DFT results

wurtzite GaN in which Be replaces 4.17% of the cations and O replaces 4.17% of the anions (0 GPa, Ga46Be2N46O2 quasirandom supercell, single configuration, one polar domain) was studied in HSE06 (remark: the same calculation in r2SCAN+rVV10 missed its lab check), where its piezoelectric modulus d33 equals 2.6 pm/V, its piezoelectric modulus d31 equals -1.2 pm/V, its piezoelectric modulus d15 equals -2.3 pm/V and its effective piezoelectric coefficient d33,f of a clamped film along c equals 2.09 pm/V.
Within r2SCAN, F in an interstitial site at the coherent twin boundary with (111) twin plane in copper (#225) (remark: not checked against measurements) is found to have a segregation energy at the lowest-energy site in the fault (negative = bound) of -0.134 eV.